With PBE, we obtain for Co2Ni3Cu [Cm] a magnetization M of 0.87 μ_B/atom.
Calculations on a Li$_\text{Zn}$ center in Ag$_{6}$ZnSi [Pmm2, no. 25] (substituted fraction x = 1/4) with MACE-MPA-0 (machine-learned potential) yield a ΔE$_{sub}$ of -0.82 eV.
With LDA, we obtain for MgSnZn4O6 [Cm] a bulk modulus B$_{0}$ of 130 GPa.
Calculations on CuAu-I-type Ga$_{2}$SbAs with PBE+D3 (remark: doubtful) yield a shear modulus (VRH average) of 32.05 GPa, an E$_{VRH}$ of 80.28 GPa, a ν$_{H}$ of 0.253, a longitudinal sound velocity v$_{l}$ (polycrystalline) of 4.313 km s⁻¹, a polycrystalline shear wave velocity of 2.482 km s⁻¹ and a Debye temperature from elastic constants of 274.1 K.
Calculations on Sb substituting for S in Pb3S2Se [P-3m1] (1 in 8) with optB88-vdW (remark: doubtful) yield a ΔE$_{sub}$ of 2.35 eV.
With RPBE, we obtain for a neutral Sn$_\text{i}$ center in Sn$_{3}$SiGe$_{4}$ [P3m1, no. 156] (relative to the pure elements, supercell of 32 atoms) (remark: doubtful: it includes the strain energy of another functional's geometry) an E$_{form}$ of 1.23 eV.
Calculations on the rock-salt KF(001) surface (16.3 Å thick layer) with r2SCAN yield an ionization energy of 6.35 eV. Experiment gives KF (Fm-3m) an ionisation energy of 10.44 eV (photoelectric threshold).
Calculations on a 2D form of TaTi$_{2}$Se$_{6}$ [C2/m, no. 12] (N = 2 layers) with r2SCAN+rVV10 yield an energy of cleavage of 0.37 J/m2.
With r2SCAN, we obtain for a Mo$_\text{Ta}$ center in TaNb$_{3}$C$_{4}$ [Pmm2, no. 25] (substituted fraction x = 1/4) (remark: doubtful: it includes the strain energy of another functional's geometry) a ΔE$_{sub}$ of 1.29 eV.
Calculations on the (001) surface of CrSi [P213] (11.4 Å film) with PBE (remark: doubtful: it includes the strain energy of another functional's geometry) yield a specific surface energy of 2.21 J/m2.
With PBEsol+D3, we obtain for a 2D form of SiS$_{2}$ [P2$_{1}$/c, no. 14] (N = 2 layers) a calculated energy band gap of 3.10 eV.
Calculations on a 2D form of HfZrSeS$_{5}$ [Pm, no. 6] (layer count 1) with PBE+D3(BJ) yield an enthalpy of formation of -1.29 eV per atom.
With PBE, we obtain for the RhPt(101) surface [P4/mmm, no. 123] (15.8 Å thick layer) a specific surface energy of 1.74 J/m2.
With PBE+D3(BJ), we obtain for a N$_\text{O}$ center (site 2 of 4) in CdSn$_{5}$O$_{6}$ [Pmm2, no. 25] (N doping level: 8.33%) a unit cell dimension a of 3.815 angstrom, a lattice parameter b of 11.52 angstrom, a c-axis length of 4.702 angstrom, an average bond length at the dopant site (4 nearest neighbors) of 2.191 angstrom and a relative change in mean atomic volume of 0.890 %.
With HSE06, we obtain for TiSnO$_{4}$ [I$\bar{4}$m2, no. 119] (remark: doubtful: it includes the strain energy of another functional's geometry) a mixing energy relative to SnO$_{2}$ and TiO$_{2}$ in the I41/amd structure of 41.47 meV atom⁻¹.
With r2SCAN, we obtain for the SnSSe(110) surface [Imma, no. 74] (5.3 Å thick layer) a calculated E$_{g}$^dir of 1.372 eV.